DFT results

Calculations on HgCdZn2Te4 (space group I-42m) with r2SCAN+rVV10 yield a compression modulus of 47 GPa.

With DFT (r2SCAN), we obtain for CaCuZnMnSe4 (space group #8) a mean atomic volume of 23 Å^3/atom.

Calculations on Hf3In2Ga (space group P-1) with DFT (r2SCAN) yield a magnetic moment per atom of 0.0 μ_B/atom.

Calculations on InAl$_4$N$_5$ (301) (space group P2$_1$, no. 4) with DFT (r2SCAN) yield a surface energy γ of 2.2 J m⁻².